Computed values

GeSi2O6 (C222) (+1.2% biaxial strain in the (100) plane) was studied in PBEsol (remark: doubtful), where its harmonic average of the effective mass of holes over crystal directions equals 2.700 mₑ.

ScYN2 (P4/mmm) was studied in r2SCAN, where its harmonic average of the effective mass of holes over crystal directions equals 0.363 mₑ, its G_Hill equals 142.7 GPa, its Hill Young's modulus EH equals 340.9 GPa, its elastic constant C11 equals 376.7 GPa and its elastic constant C12 equals 83.92 GPa.

PtPdF8 (C2) was studied in PBE (remark: doubtful), where its harmonic average of the effective mass of holes over crystal directions equals 3.415 mₑ.

SrCaCd4P4 (C2/m) was studied in r2SCAN, where its harmonic average of the effective mass of holes over crystal directions equals 0.211 mₑ.

CdZn3S2Se2 (Cmm2) (+2.4% biaxial strain in the (100) plane, other dimensions held) was studied in PBEsol, where its harmonic average of the effective mass of holes over crystal directions equals 0.255 mₑ, its elastic strain energy equals 11.10 meV/atom and its half-trace of the in-plane stress tensor (compression negative) equals 3.406 GPa.

SiO2 (C2/c) was studied in PBEsol (remark: doubtful), where its harmonic average of the effective mass of holes over crystal directions equals 2.570 mₑ.

WSeTe (P-6m2) (+2% biaxial strain in the (0001) plane) was studied in GLLB-SC, where its harmonic average of the effective mass of holes over crystal directions equals 0.558 mₑ.

anatase (titanium(IV) oxide) (-3% biaxial strain in the (100) plane) was studied in r2SCAN, where its harmonic average of the effective mass of holes over crystal directions equals 1.426 mₑ, its elastic strain energy equals 22.69 meV/atom and its half-trace of the in-plane stress tensor (compression negative) equals -11.50 GPa. In the lab, unstrained TiO2 (anatase, I41/amd) shows a hole mass of 0.8 m_e.

Within PBEsol, LaYAl2O6 (R32) (remark: doubtful) is found to have a harmonic average of the effective mass of holes over crystal directions of 0.982 mₑ.

LuVS4 (I4_1/amd) was studied in rSCAN, where its harmonic average of the effective mass of holes over crystal directions equals 1.124 mₑ.

Ba3SrNb2O9 (P6_3/mmc) (at 6 GPa) was studied in WC, where its harmonic average of the effective mass of holes over crystal directions equals 2.232 mₑ.

Within LDA, MoSeTe (P63mc) is found to have a harmonic average of the effective mass of holes over crystal directions of 1.052 mₑ, a G_Hill of 36.27 GPa, a Hill Young's modulus EH of 87.64 GPa, an elastic constant C11 of 163.3 GPa and an elastic constant C12 of 39.92 GPa.

Within WC, ordered PbS0.5Se0.5 (P4/nmm) (+1.5% biaxial strain in the (001) plane) is found to have a harmonic average of the effective mass of holes over crystal directions of 0.127 mₑ.

Within r2SCAN, SrCaZr2O6 (Fm-3m) (remark: doubtful) is found to have a harmonic average of the effective mass of holes over crystal directions of 1.270 mₑ.

elpasolite dipotassium sodium aluminum hexafluoride (-2% biaxial strain in the (111) plane) was studied in PBE+D3(BJ) (remark: doubtful), where its harmonic average of the effective mass of holes over crystal directions equals 3.525 mₑ.

Within PBE+D3(BJ), B3 aluminium arsenide (at 3 GPa) is found to have a harmonic average of the effective mass of holes over crystal directions of 0.254 mₑ.